Simulation summary

## the reaction CH2C* + O* → CHC* + OH* on Mo(321)
rev-vdW-DF2 results
remark: not checked against measurements
reaction energy relative to isolated adsorbed species, without coadsorbate interactions: 0.07 eV

## non-crystalline In–Ga–Zn oxide with [In]:[Ga]:[Zn] = 10:1:1, O atom (bonded to 3 In; 3.66 Å from the defect) at interstitial H (charge -1; as a hydroxyl; nearest metals In at 2.5 Å, In at 2.6 Å, In at 2.8 Å, In at 2.8 Å and Zn at 3.4 Å)
DFT (r2SCAN) results
remark: not checked against measurements; a learned potential made the glass; it may ionize in a larger cell; metals trap two of the electrons, and in HSE06 such forms are almost never as stable as charge +1; without the cell's charged background, about 0.2 eV higher per unit of positive charge; with the core hole its sign may differ
initial-state chemical shift of the O 1s binding energy from its mean in the defect-free film: -0.68 eV
initial-state chemical shift of the O 1s XPS binding energy from the same atom's defect-free value: -0.06 eV

## cyclo[C(CHCH)CHCHCHCH](ads) + O(ads) → cyclo[C(CHC)CHCHCHCH](ads) + OH(ads) on Ni(111)
optB88-vdW//rev-vdW-DF2 results
remark: not checked against measurements
reaction energy relative to isolated adsorbed species, without coadsorbate interactions: 0.18 eV

## Si (space group Fd-3m), ordered alloy with B on 1 of 32 Si sites, neutral Si31B cell of symmetry I-43m, in shear on (111) along [11-2], other stresses relaxed
HSE06 on r2SCAN geometries results
remark: not checked against measurements; a rough estimate, from a coarse k-mesh; earlier instabilities weren't tested
τ_ideal (est. at r2SCAN γ_peak): 10.0 GPa

## cadmium telluride
r2SCAN + 3- and 4-phonon and isotope scattering results
remark: not checked against measurements
mode-averaged phonon scattering rate at 300 K for a frequency of 0.5 THz: 5.9 ns⁻¹
mode-averaged phonon scattering rate at 300 K for a frequency of 1 THz: 78 ns⁻¹
mode-averaged phonon scattering rate at 300 K for a frequency of 1.5 THz: 140 ns⁻¹

## reaction AlCpCl2* → AlCl2* + (Cp)* on Al/Ni-terminated NiAl(110)
harmonic transition-state theory on r2SCAN+rVV10//rev-vdW-DF2 results
remark: the same calculation in rev-vdW-DF2 missed its lab check on barriers
log10(k_f/s⁻¹) at 200 °C: 12.2
log10(k_f/s⁻¹) at 300 °C: 12.1
log10(k_f/s⁻¹) at 400 °C: 12.0
log10(k_rev/s⁻¹) at 300 °C, per site at unit coverages: 10.1
log10 of the reaction probability per gas-surface collision at 300 °C: 0.0

## Cu(111) (clean surface), reaction benzotriazole → C6H4N3* + H* (by N-H scission), 0.88 nm² slab cell, gas phase at 10 Pa
transition-state theory on optB88-vdW//r2SCAN+rVV10 results
remark: r2SCAN+rVV10 missed its lab check on sticking probabilities; assumes that the H is carried off
log10 of net reaction events per site per second at 150 °C, disregarding competing reactions: 1.5
log10 of net reaction events per site per second at 250 °C, disregarding competing reactions: 1.2
log10 of net reaction events per site per second at 350 °C, disregarding competing reactions: 1.0
log10 of net reaction events per site per second at 450 °C, disregarding competing reactions: 0.8

## NH3 adsorbed on bare W(110), coverage 0.88 per nm², intact
vdW-DF2 results
remark: the same calculation in r2SCAN+rVV10 missed its lab check
adsorption energy E_ads (negative = exothermic): -0.93 eV

## Ir(111) slab with a p(2×2) array of O adatoms in threefold fcc positions (¼ monolayer), Co atom (in C6H5CoO; bonded to 6 C, and to 2 Ir of the surface) of reacted CoCp(CO)2 (split into C6H5CoO (on Ir) and CO (on Ir)), surface coverage 0.98 nm⁻²
RPBE ΔSCF on r2SCAN+rVV10 geometries results
remark: not checked against measurements; other products may be lower; less sure for a transition metal in a compound
core-level Co 2p3/2 binding-energy shift (relative to Co bonded to 7 C in gaseous CoCp(CO)2, after adding the adsorbate-free surface's work function): -2.00 eV

## amorphous SiO2 surface model (OH coverage = 4.1 nm⁻²), band of the Si-O stretch of OH bonded to Si (mixed with the motion of the slab's own bonds; the lower in wavenumber of 2 such; 2 modes per cell) at the reacting site before the step O-H* + O-HfCl3* → (O)2HfCl2* + HCl (earlier: HfCl4 binds at O-H and loses Cl as HCl), supercell cross-section 1.5 nm²
DFT (PBEsol) results
remark: one small patch, and a learned potential made the glass
mean bond length ⟨r⟩ of the stretching bonds: 1.617 Å

## second transition state (TS2) in the mechanism by which HF cleaves the Sn–O bond of Sn(OH)3-OSn(OH)3 (a cluster representing SnO2) in water, 3 further explicit waters, etchant at 1 mol/L, a path on which the metal first binds the new group; at this point: Sn-O breaks
ωB97M-V/SMD//B3LYP-D4 results
Wiberg bond order between the central Sn and the leaving O: 0.05
IAO charge on the central Sn atom: 2.02 e
partial charge on the leaving oxygen from intrinsic atomic orbital analysis: -0.90 e

## amorphous Al2O3 with 7.2 OH per nm², reaction C3H9OSi* + H2 → C3H10OSi + H* at a full inhibitor layer of (diethylamino)trimethylsilane (bound by SiMe3(NEt2) + H* → SiC3H9* + C4H11N; 2.7 per nm²), 1.11 nm² cell
ωB97M-V//r2SCAN+rVV10 results
remark: r2SCAN+rVV10 missed its lab check on layers' densities and losses; one patch of a glass that a learned potential made; the slab has a lower form
energy barrier with respect to the adsorbed state: 1.74 eV
E_TS − E(separated reactants): 1.67 eV
final-state energy with products adsorbed, relative to reactants at infinite separation: 0.92 eV
ΔE, separated reactants → separated products: 2.29 eV
by-product desorption energy: 1.38 eV

## perovskite SrTiO3 with 1 Sr replaced by Ba in a supercell of 4 formula units, stress-free, space group Pm, pseudocubic axes a ≤ b ≤ c, single domain at 0 K and fixed strain
DFT (PBEsol) results
remark: the same calculation in r2SCAN+rVV10 missed its lab check; a lower form of the perovskite cell exists; functionals disagree over twofold along one direction; the cell is polar, so this may be a frozen ferroelectric's response; omits the quantum motion that keeps real SrTiO3 non-polar
isotropic average of the static dielectric tensor: 224
static dielectric constant ε_0 in the a direction: 383
static dielectric constant along b: 144
static dielectric constant along c: 144

## amorphous InGaZnO4 of low density (5.24 g/cm³), O atom (bonded to 1 In and 2 Zn at 1.89 to 2.07 Å), defect-free, quenched sample 4
HSE06 on r2SCAN geometries results
remark: such values missed their lab check; a learned potential made the glass
electric quadrupole coupling constant C_Q of the O-17 nucleus: 6.23 MHz

## the reaction C2* → 2 C* on Si-terminated MnP-type RhSi(011) (axes b < a < c)
rev-vdW-DF2 results
remark: not checked against measurements
reaction energy relative to isolated adsorbed species, without coadsorbate interactions: 1.30 eV

## non-crystalline In–Ga–Zn oxide with [In]:[Ga]:[Zn] = 5:1:3, O atom (of a hydroxyl; neighbours In at 2.14 Å (which has 5 O), In at 2.20 Å (6 O), In at 2.60 Å (5 O); H at 1.000 Å; 1.0 Å from the defect) at an O vacancy holding two H (charge +2; as one H on metal and a hydroxyl; the missing O was bonded to 3 In and 1 Zn; nearest metals In at 2.1 Å, In at 2.1 Å, In at 2.6 Å, Zn at 2.7 Å and In at 3.6 Å)
HSE06 ΔSCF on r2SCAN geometries results
remark: a learned potential made the glass; includes a lasting rearrangement of the glass; without the cell's charged background, about 0.2 eV higher per unit of positive charge
E_B(O 1s) − ⟨E_B(O 1s, defect-free film)⟩: 0.98 eV

## aluminum arsenide, Ag substitutional on Al
DFT (r2SCAN) results
nearest-neighbour Ag–As distance, charge state 0: 2.53 Å
off-center displacement of Ag (charge state 0): 0.05 Å
nearest-neighbour Ag–As distance, charge state -1: 2.52 Å
off-center displacement of Ag (charge state -1): 0.03 Å
nearest-neighbour Ag–As distance, charge state -2: 2.52 Å
off-center displacement of Ag (charge state -2): 0.06 Å

## pair of neutral H and Ge atoms in vacuum, lowest-lying state found, classical elastic scattering, repulsive part of the interaction, vs. relative kinetic energy
scalar-relativistic MP2 results
remark: not checked against measurements
momentum transfer cross-section σ_mt at a collision energy of 100 eV: 0.845 Å²
momentum transfer cross-section σ_mt at a collision energy of 300 eV: 0.368 Å²
momentum transfer cross-section σ_mt at a collision energy of 1000 eV: 0.132 Å²
momentum transfer cross-section σ_mt at a collision energy of 3000 eV: 0.0414 Å²

## bare Ru(0001), surface Ru atom (bonded to H and 9 Ru, and to C of the adsorbate; level with the adsorbate-free surface's top heavy atom) beside reacted EtI (split into C2H5 (on Ru) and I (on Ru)), coverage 0.99 per nm²
r2SCAN+rVV10 results
remark: other products may be lower
Ru–H bond length: 1.91 Å
minimum Ru–Ru bond length: 2.59 Å
longest Ru–Ru bond length: 2.73 Å
substrate–adsorbate bond distance d(Ru–C): 2.36 Å

## aqueous-phase [Ru(C6H4O2)(H2O)4]+, octahedral, doublet, ligand bound by 2 phenolic O; ligand, in any protonation state: catecholate
ωB97M-V/SMD//B3LYP-D4 with no outer waters results
HOMO energy: -7.537 eV
lowest unoccupied molecular orbital (LUMO) energy (state may be diffuse): -0.990 eV
implicit solvation energy: -364.9 kJ mol⁻¹
molecular dipole moment referenced to the center of mass: 21.63 D

## β-Si3N4(0001) with 6.0 OH and 6.0 NH per nm², reaction OH* + EtOH → OEt* + H2O (EtOH = ethanol), 1.50 nm² cell, gas at 10 Pa
transition-state theory on rev-vdW-DF2//r2SCAN+rVV10 results
remark: this method missed its lab check on sticking probabilities; the slab has a lower form
Arrhenius activation energy referenced to the adsorbed state at 250 °C: 2.00 eV
base-10 logarithm of the unimolecular rate constant from the adsorbed state in s⁻¹ at 250 °C: -7.3
log10 of the backward rate constant (s⁻¹) at 250 °C: -4.8
log10 of the reactive sticking probability at 250 °C: -18.0

## CCC adsorbed on Al/Rh-terminated RhAl(110)
optB88-vdW//rev-vdW-DF2 results
remark: the same calculation in rev-vdW-DF2 missed its lab check
formation energy referenced to gas-phase CH4 and H2: 6.49 eV

## gas-phase Cl⁺ formation via e⁻ + CdCl → Cd + Cl⁺ + 2e⁻
ωB97M-V//ωB97X-D3(BJ) results
remark: not checked against measurements
thermochemical threshold at 0 K: 14.99 eV

## gaseous WF4Cl, name: chlorotetrafluorotungsten
CCSD(T)//ωB97X-D3(BJ) results
remark: not checked against measurements
vertical ionisation energy (VIE): 9.26 eV
adiabatic ionisation energy: 8.90 eV
vertical electron affinity: 1.79 eV
adiabatic electron affinity: 2.66 eV
anion VDE: 3.23 eV

## WCoP (space group Pnma, orthorhombic), r2SCAN-relaxed structure, b < a < c
DFT (r2SCAN) results
a-axis ρ₀λ figure of merit in the constant-mean-free-path approximation: 43.1 ×10⁻¹⁶ Ω m²
ρ₀λ product along b (constant mean free path approximation): 14.7 ×10⁻¹⁶ Ω m²
c-axis ρ₀λ figure of merit in the constant-mean-free-path approximation: 21.2 ×10⁻¹⁶ Ω m²
ρ×λ figure of merit (constant mean free path, from the isotropic average of the conductivity tensor): 21.7 ×10⁻¹⁶ Ω m²

## 4H-SiC(0001):H surface, reaction NH2(g) + H* → NH3(g) (abstraction by a radical) at a surface Si atom, slab area 0.98 nm² per cell
transition-state theory on HSE06-D3(BJ)//r2SCAN+rVV10 results
remark: r2SCAN+rVV10 missed its lab check on barriers
lg(r/s⁻¹) per vacant site for reaction from the gas phase at 1100 °C and 1 Torr: 4.3
lg(r/s⁻¹) per vacant site for reaction from the gas phase at 1350 °C and 1 Torr: 4.4
lg(r/s⁻¹) per vacant site for reaction from the gas phase at 1600 °C and 1 Torr: 4.5

## Al3Zr (space group Pm-3m), interstitial O
DFT (PBEsol) results
remark: not checked against measurements
E_f − E_f,min for O sites, Al-rich limit bounded by zero native defect formation energy: 0.36 eV
E_f − E_f,min for O sites, Zr-rich limit bounded by zero native defect formation energy: 0.00 eV
formation energy above that of the most favorable O site, for chemical potentials at the middle of their allowed range: 0.00 eV

## AlN (wurtzite), Ga content 8.33% and La content 8.33% of cation sites, σ = 0, single SQS configuration, Al40Ga4La4N48
hybrid DFT (HSE06) results
remark: the same calculation in r2SCAN+rVV10 missed its lab check
ε_∞ perpendicular to c: 4.65
high-frequency dielectric constant parallel to the c axis: 4.75

## aqueous [Sn(NH3)2(H2O)2]²⁺, distorted seesaw, singlet
ωB97M-V/SMD//B3LYP-D4 with no outer waters results
Wiberg bond index (WBI) for Sn–N(ammonia): 0.48
lowest Sn–OH2 Wiberg bond index: 0.24
Sn–H₂O Wiberg bond order (highest value): 0.25

## dissociative electron capture by gaseous WF2Cl4 to give WFCl4 + F⁻
B2GP-PLYP-D3(BJ)//ωB97X-D3(BJ) results
remark: not checked against measurements
thermochemical threshold at 0 K: 0.65 eV

## pseudomorphic Zn on bare ZrN(100)
RPBE results
remark: the same calculation in r2SCAN+rVV10 missed its lab check on wetting; a layer relaxed to another structure in this method
per-atom energy of added monolayer 2 with the unstrained bulk metal as zero: 0.12 eV
per-atom energy of added monolayer 3 with the unstrained bulk metal as zero: 0.12 eV

## baddeleyite-type hafnium oxide, B in an interstitial position, C1 geometry, q = +1
DFT (r2SCAN) results
⟨d(B–O)⟩ over 2 O neighbors of the defect B: 1.418 Å
total spin moment m_spin: 0 Bohr magnetons